formula, system, functional, remark, O 1s core-level shift (CLS) from the mean O binding energy in the pristine film [eV]
a-InGaZnO4, "O atom (neighbours Zn at 1.94 Å (which has 4 O), Zn at 1.98 Å (4 O), Zn at 2.02 Å (5 O), Zn at 2.06 Å (4 O); 3.24 Å from the defect) at an O vacancy holding one H (charge -1; as H on metal; the missing O was bonded to 2 Ga and 1 Zn; nearest metals Ga at 1.9 Å, Zn at 2.5 Å, Ga at 2.9 Å, Ga at 3.1 Å and In at 3.6 Å)", HSE06 ΔSCF on r²SCAN geometries, "not checked against measurements; a learned potential made the glass; metals trap two of the electrons, and in HSE06 such forms are almost never as stable as charge +1; includes a lasting rearrangement of the glass; without the cell's charged background, about 0.2 eV higher per unit of positive charge", -0.85